First-principles data

At the HSE03 level, AlBr$_{6}$Ca (space group Fm-3m, cubic) shows a density of states within about 0.2 eV of the Fermi level of 0.924 states/eV per atom.

At the r²SCAN level, Au$_{2}$PdY$_{4}$Zn (space group R-3m, rhombohedral) (cell parameters taken from Y$_{4}$PdCu$_{2}$Zn) shows a density of states within about 0.2 eV of the Fermi level of 0.513 states/eV per atom, a shear modulus (Hill average) of 39.21 GPa, a Young's modulus (Hill average) of 105.0 GPa, an elastic constant C11 of 163.1 GPa, an elastic constant C12 of 85.79 GPa and an elastic constant C13 of 78.65 GPa.

At the LDA level, beta-ditantalum nitride (-0.75% (0001) biaxial strain) shows a density of states within about 0.2 eV of the Fermi level of 0.343 states/eV per atom, an energy relative to the unstrained cell of 2.160 meV/atom and a mean in-plane stress, positive in tension of -3.669 GPa.

At the r²SCAN level, La2PdCuO6 (space group R-3) (+1% biaxial strain in the (0001) plane) shows a density of states within about 0.2 eV of the Fermi level of 0.420 states/eV per atom, an energy relative to the unstrained cell of 1.994 meV/atom and a mean in-plane stress, positive in tension of 2.775 GPa.

According to HSE06, Co$_{2}$CuPd$_{2}$ (space group I4mm, tetragonal) has a density of states within about 0.2 eV of the Fermi level of 0.352 states/eV per atom, a spin polarisation near the Fermi level of -28.04 % and a largest spin moment on one atom of 2.266 μB.

At the r²SCAN level, AuNi$_{6}$Rh (space group P4/mmm, tetragonal) shows a density of states within about 0.2 eV of the Fermi level of 1.090 states/eV per atom, a spin polarisation near the Fermi level of -72.30 % and a largest spin moment on one atom of 0.934 μB.

According to AM05, TiTaRe3 (space group Fmm2) (at 20 GPa) has a density of states within about 0.2 eV of the Fermi level of 0.595 states/eV per atom.

At the vdW-DF-cx level, rock salt gallium(II) telluride (space group Fm-3m, cubic) (+1.5% strain along [001], no Poisson relaxation) shows a density of states within about 0.2 eV of the Fermi level of 0.429 states/eV per atom, a mean Fermi velocity of 10.63 10⁵ m/s, an energy relative to the unstrained cell of 1.331 meV/atom and a uniaxial stress, positive in tension of 1.077 GPa.

According to mBEEF, Al$_{3}$CoNi$_{2}$ (space group P3m1, trigonal) has a density of states within about 0.2 eV of the Fermi level of 0.541 states/eV per atom, a spin polarisation near the Fermi level of -26.47 % and a largest spin moment on one atom of 1.696 μB.

According to TM, FeIr$_{3}$ (space group Pm-3m, cubic) (cell parameters taken from UIr$_{3}$) has a density of states within about 0.2 eV of the Fermi level of 1.115 states/eV per atom, a mean Fermi velocity of 3.200 10⁵ m/s, a spin polarisation near the Fermi level of 22.00 % and a largest spin moment on one atom of 3.216 μB.

According to r²SCAN, Nb$_{4}$Ru$_{5}$Ta (space group P2/m, monoclinic) (ε_[001] = +0.8%, uniaxial) has a density of states within about 0.2 eV of the Fermi level of 0.618 states/eV per atom and a uniaxial stress, positive in tension of 1.827 GPa.

At the optB88-vdW level, MoN$_{5}$Zr$_{4}$ (space group R-3m, rhombohedral) shows a density of states within about 0.2 eV of the Fermi level of 0.470 states/eV per atom.

According to rev-vdW-DF2, VHfTaS6 (space group R3) has a density of states within about 0.2 eV of the Fermi level of 0.506 states/eV per atom, a spin polarisation near the Fermi level of 65.73 % and a largest spin moment on one atom of 1.430 μB.

At the MVS level, Al$_{2}$LuPd$_{5}$ (space group I4/mmm, tetragonal) shows a density of states within about 0.2 eV of the Fermi level of 0.257 states/eV per atom.

At the r²SCAN+rVV10 level, TaSe$_{2}$ (tantalum diselenide) (space group R3m, rhombohedral) (external pressure of 6 GPa) shows a density of states within about 0.2 eV of the Fermi level of 0.732 states/eV per atom and a mean Fermi velocity of 3.028 10⁵ m/s.

At the HSE06 level, AsCuPSn (space group I2$_{1}$2$_{1}$2$_{1}$, orthorhombic) shows a density of states within about 0.2 eV of the Fermi level of 0.419 states/eV per atom.

At the BEEF-vdW level, Cr$_{3}$Ti$_{2}$W (space group P4/mmm, tetragonal) shows a density of states within about 0.2 eV of the Fermi level of 1.167 states/eV per atom, a spin polarisation near the Fermi level of -29.85 % and a largest spin moment on one atom of 1.419 μB.

At the TPSS level, Pb$_{2}$SnTe$_{4}$Zn (space group P4/mmm, tetragonal) (external pressure of 2 GPa) shows a density of states within about 0.2 eV of the Fermi level of 0.208 states/eV per atom.

At the rMGGAC level, Au$_{2}$BiIn (space group P4/mmm, tetragonal) (ε_[100] = -2.25%, uniaxial) (remark: doubtful: the run may have ended in a false, metastable or unconverged electronic or spin state) shows a density of states within about 0.2 eV of the Fermi level of 0.423 states/eV per atom and a mean Fermi velocity of 10.01 10⁵ m/s.

According to PBEsol, cubic perovskite BaO$_{3}$V has a density of states within about 0.2 eV of the Fermi level of 0.348 states/eV per atom and a spin polarisation near the Fermi level of 12.82 %.

According to PBEsol+SOC, AlB2 (space group P6/mmm) has a density of states within about 0.2 eV of the Fermi level of 0.125 states/eV per atom.

At the vdW-DF3-opt1 level, Ag$_{2}$AuIn$_{4}$ (space group C2/m, monoclinic) shows a density of states within about 0.2 eV of the Fermi level of 0.410 states/eV per atom.

At the LAK level, CrN$_{3}$Nb$_{2}$ (space group I4/mmm, tetragonal) shows a density of states within about 0.2 eV of the Fermi level of 0.388 states/eV per atom, a spin polarisation near the Fermi level of 19.50 % and a largest spin moment on one atom of 2.887 μB.

At the r²SCAN level, RhV (space group Cmmm, orthorhombic) (-2.25% strain along [010], no Poisson relaxation) shows a density of states within about 0.2 eV of the Fermi level of 0.614 states/eV per atom, a mean Fermi velocity of 3.081 10⁵ m/s and a uniaxial stress, positive in tension of -9.165 GPa.

At the HSEsol level, ScCr2Ge2 (space group I4/mmm) (-1% biaxial strain in the (001) plane) shows a density of states within about 0.2 eV of the Fermi level of 0.252 states/eV per atom, a largest spin moment on one atom of 3.445 μB, an energy relative to the unstrained cell of 1.936 meV/atom and a mean in-plane stress, positive in tension of -1.898 GPa.

At the HSE06 level, Ag$_{4}$CaMg$_{2}$Sr (space group Pmm2, orthorhombic) (+2.4% (010) biaxial strain) shows a density of states within about 0.2 eV of the Fermi level of 0.406 states/eV per atom.

According to rev-vdW-DF2, MoNi$_{2}$Ru$_{3}$ (space group Amm2, orthorhombic) (+2% strain along [100], no Poisson relaxation) has a density of states within about 0.2 eV of the Fermi level of 1.098 states/eV per atom, an energy relative to the unstrained cell of 7.994 meV/atom and a uniaxial stress, positive in tension of 9.524 GPa.

At the PBEsol level, Co$_{3}$Mn$_{3}$Ni$_{2}$ (space group Immm, orthorhombic) (under biaxial strain of +3% in the (100) plane, other dimensions fixed) shows a density of states within about 0.2 eV of the Fermi level of 1.145 states/eV per atom, a spin polarisation near the Fermi level of 26.69 %, a largest spin moment on one atom of 2.873 μB, an energy relative to the unstrained cell of 22.22 meV/atom and a mean in-plane stress, positive in tension of 10.34 GPa.

According to r²SCAN, Mn$_{4}$N (tetramanganese nitride) (space group Pm-3m, cubic) (+1.6% strain along [111], no Poisson relaxation) has a density of states within about 0.2 eV of the Fermi level of 0.839 states/eV per atom, a spin polarisation near the Fermi level of -67.43 % and a largest spin moment on one atom of 3.981 μB. Experimentally, unstrained Mn4N (perovskite type, Pm-3m) has an ordered moment of 0.9 μB (for Mn, Mn(f) site, antiparallel to Mn(e)).

According to r²SCAN, Mn5Pd (space group Pmmm) has a density of states within about 0.2 eV of the Fermi level of 0.948 states/eV per atom.

According to r²SCAN, Cu$_{2}$InNi$_{2}$Sn (space group P-6m2, hexagonal) has a density of states within about 0.2 eV of the Fermi level of 0.331 states/eV per atom.

According to TPSS, RhAg3Pd2 (space group P4/mmm) has a density of states within about 0.2 eV of the Fermi level of 0.779 states/eV per atom, a spin polarisation near the Fermi level of -38.26 % and a largest spin moment on one atom of 0.816 μB.